First-principles data

DFT-r2SCAN gives BaSrAu<sub>2</sub> (space group Amm2) a reflectance (450 nm) of 31 %, a reflectance (550 nm) of 34 %, a reflectance (633 nm) of 54 % and a reflectance (650 nm) of 57 %.

DFT-r2SCAN gives Ta<sub>5</sub>GeSi<sub>2</sub> (space group I4/mcm) a reflectance (450 nm) of 46 %, a reflectance (550 nm) of 51 %, a reflectance (633 nm) of 53 % and a reflectance (650 nm) of 53 %.

DFT-r2SCAN predicts that Sc<sub>2</sub>Zr (space group Cmcm) has a reflectance (450 nm) of 58 %, a reflectance (550 nm) of 56 %, a reflectance (633 nm) of 58 % and a reflectance (650 nm) of 57 %.

DFT-r2SCAN gives YC2 (space group C2/m) a reflectance (450 nm) of 35 %, a reflectance (550 nm) of 36 %, a reflectance (633 nm) of 38 % and a reflectance (650 nm) of 38 %.